First-principles data

ωB97M-V/SMD//B3LYP-D4 with no outer waters predicts that [TeF₂(OH)₃]⁻ in aqueous solution (distorted square pyramidal, S = 0) has a WBO(Te–F) of 0.35, a Te–OH Wiberg bond index (min) of 0.59 and a largest Wiberg index between tellurium and any coordinated OH⁻ of 0.68.